Computed values

Within transition-state theory on rev-vdW-DF2//r2SCAN+rVV10, the reaction [C5H4N]* + Ru(tmm)(CO)3 → [C5H4N]Ru(tmm)(CO)2* + CO (Ru(tmm)(CO)3 = tricarbonyl(trimethylenemethane)ruthenium) at a full inhibitor layer of pyridine (bound by pyridine → C5H4N* + ½ H2; 4.7 per nm²) on bare copper(111) (1.48 nm² cell, gas at 10 Pa) (remark: not checked against measurements; from a constrained structure, not a true saddle; the final products' energy is unknown; with estimated vibrations) is found to have a common logarithm of the net per-site reaction rate in s⁻¹ at 150 °C, competition from other reactions ignored of -34.3, a common logarithm of the net per-site reaction rate in s⁻¹ at 250 °C, competition from other reactions ignored of -27.9 and a common logarithm of the net per-site reaction rate in s⁻¹ at 350 °C, competition from other reactions ignored of -23.5. The reaction Hf(NMe2)4 → C8H23HfN4* + H* (by C-H scission; Hf(NMe2)4 = tetrakis(dimethylamido)hafnium) at a full inhibitor layer of 1,3-dimethylimidazol-2-ylidene (bound by IMe → C5H7N2* + ½ H2; 3.4 per nm²) on bare tungsten(110) (1.48 nm² cell, gas at 10 Pa) was studied in transition-state theory on r2SCAN+rVV10 (remark: not checked against measurements; assumes that the H is carried off; with estimated vibrations), where its common logarithm of the net per-site reaction rate in s⁻¹ at 150 °C, competition from other reactions ignored equals -16.0, its common logarithm of the net per-site reaction rate in s⁻¹ at 250 °C, competition from other reactions ignored equals -14.2 and its common logarithm of the net per-site reaction rate in s⁻¹ at 350 °C, competition from other reactions ignored equals -13.0. The reaction Ru(tmm)(CO)3 → Ru(tmm)(CO)2* + CO* (Ru(tmm)(CO)3 = tricarbonyl(trimethylenemethane)ruthenium) at a full inhibitor layer of ethanol (bound by EtOH → C2H5O* + ½ H2; 6.7 per nm²), less one molecule per cell, on bare TiN(100) surface (1.78 nm² cell, gas at 10 Pa) was studied in transition-state theory on rev-vdW-DF2//r2SCAN+rVV10 (remark: not checked against measurements; the product can fall back, so it assumes a further step that takes 1 s; with estimated vibrations), where its common logarithm of the net per-site reaction rate in s⁻¹ at 150 °C, competition from other reactions ignored equals -28.9, its common logarithm of the net per-site reaction rate in s⁻¹ at 250 °C, competition from other reactions ignored equals -26.0 and its common logarithm of the net per-site reaction rate in s⁻¹ at 350 °C, competition from other reactions ignored equals -24.0. Within transition-state theory on r2SCAN+rVV10, the reaction O-H* + Ru(EtCp)2 → O-Ru(EtCp)* + EtCpH (Ru(EtCp)2 = bis(ethylcyclopentadienyl)ruthenium) at a full inhibitor layer of butylphosphonic acid (bound by BuPO3H2 + OH* → PC4H10O3* + H2O; 4.5 per nm²) on hydroxylated monoclinic ZrO2(-111), with 4.5 bridging OH per nm² (1.33 nm² cell, gas at 10 Pa) (remark: not checked against measurements; from a constrained structure, not a true saddle; the final products' energy is unknown; the reference layer relaxed to a lower form; with estimated vibrations) is found to have a common logarithm of the net per-site reaction rate in s⁻¹ at 150 °C, competition from other reactions ignored of -111.2, a common logarithm of the net per-site reaction rate in s⁻¹ at 250 °C, competition from other reactions ignored of -90.3 and a common logarithm of the net per-site reaction rate in s⁻¹ at 350 °C, competition from other reactions ignored of -76.1. Within transition-state theory on HSE06-D3(BJ)//r2SCAN+rVV10, the reaction O-H* + GeH4 → O-GeH3* + H2 on amorphous Si2N2O with 1.7 NH2, 3.4 OH and 3.4 NH per nm² (1.18 nm² cell, gas at 10 Pa) (remark: r2SCAN+rVV10 missed its lab check on sticking probabilities; its edge-sharing tetrahedra may be unusually reactive; one patch of a glass that a learned potential made; the slab has a lower form) is found to have a common logarithm of the net per-site reaction rate in s⁻¹ at 150 °C, competition from other reactions ignored of -14.8, a common logarithm of the net per-site reaction rate in s⁻¹ at 250 °C, competition from other reactions ignored of -11.8, a common logarithm of the net per-site reaction rate in s⁻¹ at 350 °C, competition from other reactions ignored of -9.7 and a common logarithm of the net per-site reaction rate in s⁻¹ at 450 °C, competition from other reactions ignored of -8.2. The reaction Mo(NtBu)2(NMe2)2 → Mo(NtBu)2(NMe2)* + NMe2* (Mo(NtBu)2(NMe2)2 = bis(tert-butylimido)bis(dimethylamido)molybdenum) at a full inhibitor layer of butanal (bound by butanal → C4H7O* + ½ H2; 5.9 per nm²), less one molecule per cell, on bare molybdenum(110) (1.54 nm² cell, gas at 10 Pa) was studied in transition-state theory on r2SCAN+rVV10 (remark: not checked against measurements; a structure isn't fully relaxed; from a constrained structure, not a true saddle; the final products' energy is unknown; with estimated vibrations), where its common logarithm of the net per-site reaction rate in s⁻¹ at 150 °C, competition from other reactions ignored equals -61.3, its common logarithm of the net per-site reaction rate in s⁻¹ at 250 °C, competition from other reactions ignored equals -51.0 and its common logarithm of the net per-site reaction rate in s⁻¹ at 350 °C, competition from other reactions ignored equals -44.0. Within transition-state theory on rev-vdW-DF2//r2SCAN+rVV10, the reaction MoO2Cl2 → MoO2Cl* + Cl* at a full inhibitor layer of ethanol (bound by EtOH → C2H5O* + ½ H2; 5.4 per nm²) on bare cobalt(0001) (1.47 nm² cell, gas at 10 Pa) (remark: not checked against measurements; from a constrained structure, not a true saddle; the adsorbed precursor is ionized, so this holds only at about one per cell; the inhibitors move aside, over an unknown barrier; the product can fall back, so it assumes a further step that takes 1 s; the top may be a constrained point on the way into the layer; with estimated vibrations) is found to have a common logarithm of the net per-site reaction rate in s⁻¹ at 250 °C, competition from other reactions ignored of -5.2, a common logarithm of the net per-site reaction rate in s⁻¹ at 400 °C, competition from other reactions ignored of -7.0 and a common logarithm of the net per-site reaction rate in s⁻¹ at 550 °C, competition from other reactions ignored of -8.1. The reaction MoCl5 → MoCl4* + Cl* at a full inhibitor layer of 3-hexyne (bound by hexyne + H* → C6H11*; 2.7 per nm²) on amorphous MoO3 with an OH density of 4.1 nm⁻², as a model of native Mo oxide (1.46 nm² cell, gas at 10 Pa) was studied in transition-state theory on rev-vdW-DF2//r2SCAN+rVV10 (remark: not checked against measurements; a product has no bond to the surface, and might desorb; a surface atom is drawn up, over an unknown barrier; an unconfirmed saddle; may be too low, as electrons probably enter the slab's coarsely sampled conduction band; one patch of a glass that a learned potential made; the product can fall back, so it assumes a further step that takes 1 s; with estimated vibrations), where its common logarithm of the net per-site reaction rate in s⁻¹ at 250 °C, competition from other reactions ignored equals 0.9, its common logarithm of the net per-site reaction rate in s⁻¹ at 400 °C, competition from other reactions ignored equals -2.5 and its common logarithm of the net per-site reaction rate in s⁻¹ at 550 °C, competition from other reactions ignored equals -4.7. The reaction [C5H7O2]* + HfI4 → I* + [C5H7O2]HfI3 at a full inhibitor layer of acetylacetone (enol) (bound by Hacac + NH2* → C5H7O2* + NH3; 3.4 per nm²), less one molecule per cell, on non-crystalline Si3N4 with 4.3 surface NH2 and 4.3 surface NH per square nanometer (1.16 nm² cell, gas at 10 Pa) was studied in transition-state theory on HSE06-D3(BJ)//r2SCAN+rVV10 (remark: not checked against measurements; its edge-sharing tetrahedra may be unusually reactive; one patch of a glass that a learned potential made; the slab has a lower form; with estimated vibrations), where its common logarithm of the net per-site reaction rate in s⁻¹ at 150 °C, competition from other reactions ignored equals -12.0, its common logarithm of the net per-site reaction rate in s⁻¹ at 250 °C, competition from other reactions ignored equals -7.2 and its common logarithm of the net per-site reaction rate in s⁻¹ at 350 °C, competition from other reactions ignored equals -4.4. Within transition-state theory on rev-vdW-DF2//r2SCAN+rVV10, the reaction Ru(chd)(CO)3 → Ru(CO)3* + chd* (with further changes of bonds; Ru(chd)(CO)3 = tricarbonyl(1,3-cyclohexadiene)ruthenium) on bare C54-TiSi2(001) (1.57 nm² cell, gas at 10 Pa) (remark: this method missed its lab check on sticking probabilities; a lower path may exist; includes a rearrangement of the surface; other bonds change too; the adsorbed molecule has a nearly broken bond; the product can fall back, so it assumes a further step that takes 1 s; the slab has a lower form) is found to have a common logarithm of the net per-site reaction rate in s⁻¹ at 150 °C, competition from other reactions ignored of -1.8, a common logarithm of the net per-site reaction rate in s⁻¹ at 250 °C, competition from other reactions ignored of -0.9, a common logarithm of the net per-site reaction rate in s⁻¹ at 350 °C, competition from other reactions ignored of -0.4 and a common logarithm of the net per-site reaction rate in s⁻¹ at 450 °C, competition from other reactions ignored of 0.1. Within transition-state theory on rev-vdW-DF2//r2SCAN+rVV10, the reaction Hf(NMe2)4 → C8H23HfN4* + H* (by C-H scission; Hf(NMe2)4 = tetrakis(dimethylamido)hafnium) at a full inhibitor layer of hexafluoroacetylacetone (enol) (bound by Hhfac → C5HO2F6* + ½ H2; 2.5 per nm²) on bare ruthenium(0001) (1.57 nm² cell, gas at 10 Pa) (remark: not checked against measurements; a product has no bond to the surface, and might desorb; assumes that the H is carried off; the inhibitors move aside, over an unknown barrier; with estimated vibrations) is found to have a common logarithm of the net per-site reaction rate in s⁻¹ at 150 °C, competition from other reactions ignored of -7.3, a common logarithm of the net per-site reaction rate in s⁻¹ at 250 °C, competition from other reactions ignored of -7.2 and a common logarithm of the net per-site reaction rate in s⁻¹ at 350 °C, competition from other reactions ignored of -7.1. The reaction O-[C4H12NSi]* + HfCp2Me2 → O-Hf(C5H5)2Me* + [C4H12NSi]Me (HfCp2Me2 = bis(cyclopentadienyl)dimethylhafnium) at a full inhibitor layer of bis(dimethylamino)dimethylsilane (bound by SiMe2(NMe2)2 + H* → SiC4H12N* + C2H7N; 2.1 per nm²) on amorphous SiO2 with 4.1 OH per nm² (1.45 nm² cell, gas at 10 Pa) was studied in transition-state theory on optB88-vdW//r2SCAN+rVV10 (remark: not checked against measurements; a higher saddle may lie on the way; from a constrained structure, not a true saddle; one patch of a glass that a learned potential made; the slab has a lower form; with estimated vibrations), where its common logarithm of the net per-site reaction rate in s⁻¹ at 150 °C, competition from other reactions ignored equals -24.8, its common logarithm of the net per-site reaction rate in s⁻¹ at 250 °C, competition from other reactions ignored equals -20.5 and its common logarithm of the net per-site reaction rate in s⁻¹ at 350 °C, competition from other reactions ignored equals -17.6. Within transition-state theory on ωB97M-V//r2SCAN+rVV10, the reaction [C2H3O2]* + HfCl4 → Cl* + [C2H3O2]HfCl3* at a full inhibitor layer of acetic acid (bound by AcOH + OH* → C2H3O2* + H2O; 5.4 per nm²) on amorphous Al2O3 with 7.2 OH/nm² (1.11 nm² cell, gas at 10 Pa) (remark: not checked against measurements; one patch of a glass that a learned potential made; the product can fall back, so it assumes a further step that takes 1 s; the reference layer relaxed to a lower form; the slab has a lower form; with estimated vibrations) is found to have a common logarithm of the net per-site reaction rate in s⁻¹ at 150 °C, competition from other reactions ignored of -24.6, a common logarithm of the net per-site reaction rate in s⁻¹ at 250 °C, competition from other reactions ignored of -19.9 and a common logarithm of the net per-site reaction rate in s⁻¹ at 350 °C, competition from other reactions ignored of -16.8. Within transition-state theory on ωB97M-V//r2SCAN+rVV10, the reaction Mo(cht)(CO)3 → Mo(cht)(CO)2* + CO (Mo(cht)(CO)3 = tricarbonyl(cycloheptatriene)molybdenum) on AlN(0001) with 75% of the surface Al atoms bearing NH2 and 25% bearing NH3 (1.00 nm² cell, gas at 10 Pa) (remark: r2SCAN+rVV10 missed its lab check on sticking probabilities; the polar slab has an unscreened field) is found to have a common logarithm of the net per-site reaction rate in s⁻¹ at 150 °C, competition from other reactions ignored of -11.8, a common logarithm of the net per-site reaction rate in s⁻¹ at 250 °C, competition from other reactions ignored of -9.8, a common logarithm of the net per-site reaction rate in s⁻¹ at 350 °C, competition from other reactions ignored of -8.4 and a common logarithm of the net per-site reaction rate in s⁻¹ at 450 °C, competition from other reactions ignored of -7.3. The reaction O-H* + HfCp2Cl2 → O-Hf(C5H5)Cl2* + CpH (HfCp2Cl2 = dichlorobis(cyclopentadienyl)hafnium) at a full inhibitor layer of butanethiol (bound by BuSH + OH* → C4H9S* + H2O; 3.3 per nm²), less one molecule per cell, on amorphous HfO2 with 6.7 OH/nm² (1.19 nm² cell, gas at 10 Pa) was studied in transition-state theory on HSE06-D3(BJ)//r2SCAN+rVV10 (remark: not checked against measurements; from a constrained structure, not a true saddle; one patch of a glass that a learned potential made; with estimated vibrations), where its common logarithm of the net per-site reaction rate in s⁻¹ at 150 °C, competition from other reactions ignored equals -6.6, its common logarithm of the net per-site reaction rate in s⁻¹ at 250 °C, competition from other reactions ignored equals -5.7 and its common logarithm of the net per-site reaction rate in s⁻¹ at 350 °C, competition from other reactions ignored equals -5.2. Within transition-state theory on r2SCAN+rVV10, the reaction Hf(NMe2)4 → C8H23HfN4* + H* (by C-H scission; Hf(NMe2)4 = tetrakis(dimethylamido)hafnium) at a full inhibitor layer of 3-hexyne (bound by hexyne → C6H9* + ½ H2; 3.0 per nm²) on bare platinum(111) (1.67 nm² cell, gas at 10 Pa) (remark: not checked against measurements; a product has no bond to the surface, and might desorb; assumes that the H is carried off; with estimated vibrations) is found to have a common logarithm of the net per-site reaction rate in s⁻¹ at 150 °C, competition from other reactions ignored of -12.8, a common logarithm of the net per-site reaction rate in s⁻¹ at 250 °C, competition from other reactions ignored of -11.5 and a common logarithm of the net per-site reaction rate in s⁻¹ at 350 °C, competition from other reactions ignored of -10.6.